Calculations on monoclinic NaBaThF7 [P2_1/m, monoclinic] with DFT-LDA yield a total magnetic moment per atom of 0.00 μ_B/atom. Calculations on trigonal Ni3Pd2Sb6 [P3m1, trigonal] with r2SCAN meta-GGA yield a volume per atom of 19.8 Å³ per atom.